Calculated properties

According to HSE06 on r2SCAN geometries, a Zn atom (neighbours O at 1.86, 1.90 and 2.05 Å; nearest metal In at 2.95 Å; 1.92 Å from the defect) at an O vacancy (charge +1; the missing O was bonded to 1 In and 3 Zn; nearest metals Zn at 1.9 Å, Zn at 2.1 Å, In at 2.1 Å, Zn at 2.5 Å and Ga at 3.3 Å) in amorphous InGaZnO$_{4}$ (a-InGaZnO$_{4}$) (remark: a learned potential made the glass; it may ionize in a larger cell; this form is never the stable one in HSE06) has a net s spin on the atom (in its PAW sphere) of 0.037 electrons, a net p spin on the atom (in its PAW sphere) of 0.033 electrons and a net d spin on the atom (in its PAW sphere) of 0.006 electrons.